{"formula": "bare TiN(100) versus amorphous Si3N4 with 4.3 NH2 and 4.3 NH per nm²", "case": "initial uptake of RuO4 after the inhibitor trichloro(propyl)silane (100 Pa; a layer with a one-molecule gap in each cell wherever it stays), precursor at 10 Pa", "xc": "transition-state theory on optB88-vdW//r2SCAN+rVV10 (no better than guessing on published processes)", "remark": "r2SCAN+rVV10 missed its lab check on sticking probabilities; first steps on ideal surfaces, not a film's selectivity; one patch of a glass that a learned potential made; the limits are for a further step that takes 1 s or no time; the slab has a lower form; this approach missed its lab check on selectivity; uptake on Si3N4 is rough; uptake on TiN(100) may be too high", "lower-bound log₁₀ uptake-rate ratio, TiN(100)/Si₃N₄, at 350 °C": 7.9, "log10(r_TiN(100)/r_Si₃N₄) upper bound (350 °C)": 10.7}